{"formula": "tetragonal Rb3CrO8", "sg": "I-42m", "xc": "RS-DDH", "calculated band gap [eV]": 5.42}
{"formula": "cubic Ba2UMnO6", "sg": "Fm-3m", "xc": "hybrid DFT (HSE06)", "calculated band gap [eV]": 1.66}